## rhombohedral SnSi4C3Ge2 (R3m), (11-20) slab, 3.5 Å thick film
r²SCAN+SOC results
remark: doubtful: it includes the strain energy of another functional's geometry
surface energy: 0.66 J/m2

## rhombohedral Zn2SnGeO6 (R3)
GGA-PBE results
computed band gap: 1.58 eV

## tetragonal PaSb2 (P4/nmm), (100) slab, 4.3 Å thick film
GGA-PBEsol results
surface energy: 1.09 J/m2

## Zn2SSe (P-4m2), neutral Zn vacancy, 32-atom cell, from the pure elements
PBE+D3 results
remark: doubtful: it includes the strain energy of another functional's geometry
formation enthalpy: 3.53 eV